First-principles data

Formula & Functional & Hf-N separation at the saddle point for the dissociating bond [angstrom] & ν‡ (magnitude of the imaginary frequency, fixed slab) [cm^-1] & q$_{Bader}$(ads) at the TS [e] & Change in forward activation energy on including zero-point energy [eV] \\
\hline
reaction Hf(N(CH3)2)4(NH2)* → Hf(N(CH3)2)3(NH2)* + N(CH3)2* on Hf/N-terminated HfN(100) & rev-vdW-DF2 & 3.88 & 119 & -1.17 & -0.08 \\